Computed values

[PBEsol] IrPt3 in No. 129: a = 2.745 Å, lattice parameter c = 15.70 Å, density = 21.83 g cm⁻³, mean nearest-neighbour distance = 2.723 Å
[r²SCAN] V3Ru2 in No. 123, +1% biaxial strain parallel to (110): electronic DOS in a window of about ±0.2 eV centered on the Fermi energy = 1.088 states/eV per atom, half-trace of the in-plane stress tensor (compression negative) = 3.838 GPa
[vdW-DF2] MoPt2Al4 in No. 166: electronic DOS in a window of about ±0.4 eV centered on the Fermi energy = 0.643 states/eV per atom
[SevenNet-l3i5 (machine-learned potential)] Bi3RuTi2O9 in No. 164 (remark: without LO-TO splitting): ω_max(Γ) = 732 cm^-1
[SevenNet-l3i5 (machine-learned potential)] PdNiSi2 in No. 99 (remark: doubtful: it relaxed to a cell whose proportions differ from the given one's by over 8%): E_f = -0.45 eV per atom
[r²SCAN] ordered AlP0.4As0.2Sb0.4 in No. 44: atomic volume = 24.3 Å³ per atom
[PBEsol] CdBe2S3 in No. 9, in the MgBe2S3 lattice: average electron effective mass = 0.42 m₀
[r²SCAN] Na3CrI6 in No. 163: atomic volume = 36.7 Å³ per atom
[GFN1-xTB (tight binding)] niobium(II) sulfide (NbS) in No. 109 (remark: doubtful: it relaxed to a cell whose proportions differ from the given one's by over 8%): C44 = 28.60 GPa
[HSE06] SnSeO5 in No. 15: calculated minimum direct energy gap = 3.655 eV, median energy of optical transitions = 10.87 eV
[r²SCAN] Cr4Mo in R-3m: electronic DOS in a window of about ±0.2 eV centered on the Fermi energy = 0.637 states/eV per atom
[SevenNet-l3i5 (machine-learned potential)] CrPt4 in No. 87 (remark: not the ground state): C44 = 84.12 GPa, VRH Poisson's ratio = 0.365, longitudinal wave velocity of the polycrystalline aggregate = 3.983 km/s, transverse wave speed c_T in a polycrystalline solid = 1.835 km/s, Debye temperature Θ_D from the average sound velocity = 249.0 K
[HSE06+D3(BJ)] UO2Br in No. 63: calculated energy gap = 2.39 eV
[r2SCANh] MgPdO3 in No. 194: calculated energy gap = 2.60 eV
[PBEsol] ordered In0.25Ga0.5Al0.25Sb in No. 42: absorption edge at α = 10 μm⁻¹ = 1.351 eV, R at 589 nm = 43.80 %, index of refraction at 589 nm = 4.123, optical extinction coefficient at a wavelength of 589 nm = 1.761, index of refraction at 193 nm = 0.729, optical extinction coefficient at a wavelength of 193 nm = 2.129
[TASK] CuPN2 in I-42d, -0.8% biaxial strain in the (100) plane (remark: doubtful): hole eff. mass (directional harmonic avg.) = 2.288 m₀